{"compound": "CaLa5Au6", "space_group": "No. 12", "system": "neutral Ca interstitial, 24-atom cell", "method": "GGA-PBEsol", "density of states within about 0.4 eV of the Fermi level [states/eV per atom]": 0.804}
{"compound": "Sc3SnCN", "space_group": "No. 164", "system": "O substitutional on N, 1 in 6", "method": "GGA-PBEsol", "density of states within about 0.4 eV of the Fermi level [states/eV per atom]": 0.338}
{"compound": "beta-InSe", "space_group": "P63/mmc", "system": "C substituting for In, 1 in 16", "method": "r²SCAN+rVV10", "remark": "doubtful: the moment doesn't fit the electron count, so bands are partly filled on this k-mesh", "calculated gap between filled and empty levels [eV]": 0.000}
{"compound": "RbCuC2", "space_group": "No. 131", "system": "K substitutional on Rb, 1 in 8", "method": "N12-SX", "calculated widest gap near the Fermi level [eV]": 3.018, "calculated gap between filled and empty levels [eV]": 3.018}
{"compound": "FeIn2Se4(101)", "space_group": "No. 121", "system": "10.3 Å film", "method": "r²SCAN+rVV10", "remark": "doubtful: it includes the strain energy of another functional's geometry", "surface energy [J/m²]": 0.6}
{"compound": "HfTi2GeO8", "space_group": "No. 25", "system": "N substitutional on O (site 6 of 8), 1 in 32", "method": "HSE", "remark": "doubtful: it includes the strain energy of another functional's geometry", "substitution energy [eV]": 4.7}
{"compound": "TaNbMo2(010)", "space_group": "No. 35", "system": "9.2 Å film", "method": "rev-vdW-DF2", "work function [eV]": 4.8}
{"compound": "Mg2In5Bi(100)", "space_group": "No. 55", "system": "13.6 Å film", "method": "HSE", "remark": "doubtful: the cells may differ in a second way, such as a distortion that only some of them made, so their differences needn't come from the stated change", "work function [eV]": 3.9}
{"compound": "Ti2NbSn", "space_group": "No. 225", "system": "Al substitutional on Sn, 1 in 8", "method": "HSE", "substitution energy [eV]": 0.2}
{"compound": "B2 NpTe(110)", "system": "10.4 Å film", "method": "GGA-PBEsol", "surface energy [J/m²]": 0.8}
{"compound": "W2TiSi2C5", "space_group": "No. 156", "system": "neutral W vacancy defect (site 1 of 2), 40-atom cell", "method": "PBEsol+DMFT", "largest lasting moment of a d shell in the paramagnet [μB]": 0.076, "largest instantaneous moment of a d shell [μB]": 1.468}
{"compound": "Cd5STe4", "space_group": "Cm", "system": "neutral Te vacancy (site 4 of 4), 30-atom cell", "method": "PBE0@PBE", "remark": "doubtful", "calculated widest gap near the Fermi level [eV]": 1.700}
{"compound": "Sn2Ge2Se3Te", "space_group": "Pm", "system": "Bi substituting for Te (3-fold site), 1 in 4", "method": "r²SCAN", "calculated widest gap near the Fermi level [eV]": 0.620, "calculated gap between filled and empty levels [eV]": 0.000}
{"compound": "Ca2Ni4CuGe3", "space_group": "No. 115", "method": "r²SCAN", "lattice constant a [Å]": 4.070, "lattice constant c [Å]": 9.564}
{"compound": "BaCuZn2(11-20)", "space_group": "No. 166", "system": "4.3 Å film", "method": "WC", "surface energy [J/m²]": 1.1}
{"compound": "Fr4Na3AgS4", "space_group": "No. 12", "method": "r²SCAN", "formation energy [eV per atom]": -1.0}
{"compound": "Fe2HfSi2(010)", "space_group": "No. 57", "system": "3.5 Å film", "method": "vdW-DF-C09", "work function [eV]": 4.2}
{"compound": "NbPtGe(010)", "space_group": "No. 11", "system": "3.9 Å film", "method": "r²SCAN+SOC", "density of states within about 0.2 eV of the Fermi level [states/eV per atom]": 0.712}
{"compound": "Ba3FeSn2O9", "space_group": "No. 164", "method": "r²SCAN", "density [g/cm³]": 6.963, "mean distance to the nearest neighbour [Å]": 2.175, "lattice constant a [Å]": 5.755, "lattice constant c [Å]": 7.061, "mean distance from Ba to its 12 nearest neighbours [Å]": 2.880}
{"compound": "Li4NbSnF12", "space_group": "No. 12", "method": "r²SCAN", "formation energy [eV per atom]": -3.1}
{"compound": "CsH2SI", "space_group": "P21/m", "system": "Se substituting for I, 1 in 6", "method": "MS0", "net spin moment of the cell [μB]": 0.999, "largest spin moment on one atom [μB]": 0.518}
{"compound": "U2PtC2(110)", "space_group": "No. 139", "system": "4.9 Å film", "method": "GGA-PBEsol", "surface energy [J/m²]": 1.6}
{"compound": "anatase TiO2", "space_group": "I41/amd", "system": "(101) surface, 10.5 Å film", "method": "HSE", "surface energy [J/m²]": 0.6, "experiment": "TiO2 (anatase, I41/amd): mean surface energy = 0.7 J/m²"}
{"compound": "BaAg4Sb2(100)", "space_group": "No. 136", "system": "4.2 Å film", "method": "r²SCAN", "density of states within about 0.2 eV of the Fermi level [states/eV per atom]": 0.249}
{"compound": "Ta4Cu3", "space_group": "No. 191", "method": "GGA-PBEsol", "bulk modulus [GPa]": 204}
{"compound": "Hf4GeC2Bi", "space_group": "No. 187", "method": "PET-OMAD-S (machine-learned potential)", "elastic constant C44 [GPa]": 82.13, "Poisson's ratio (Hill average)": 0.277, "longitudinal speed of sound in a polycrystal [km/s]": 4.319, "transverse speed of sound in a polycrystal [km/s]": 2.400, "elastic Debye temperature [K]": 311.8}
{"compound": "Nb2PtSi2", "space_group": "No. 127", "system": "neutral Nb vacancy defect, 30-atom cell", "method": "HSE", "density of states within about 0.4 eV of the Fermi level [states/eV per atom]": 0.366}
{"compound": "MgPd3O6", "space_group": "No. 65", "system": "Au substitutional on Pd (6-fold site), 1 in 12", "method": "PBE0", "remark": "doubtful", "calculated widest gap near the Fermi level [eV]": 1.630}
{"compound": "Mg3Pd4Al2", "space_group": "No. 164", "method": "GGA-PBEsol", "bulk modulus [GPa]": 114}
{"compound": "As2SO2", "space_group": "No. 5", "method": "rev-vdW-DF2", "formation energy [eV per atom]": -0.9}
{"compound": "NbWSe3Te", "space_group": "P3m1", "method": "DFT-LDA", "density of states within about 0.4 eV of the Fermi level [states/eV per atom]": 0.514}
{"compound": "Zr6FeSn2", "space_group": "P-62m", "method": "r²SCAN+rVV10", "volume [Å³ per atom]": 21}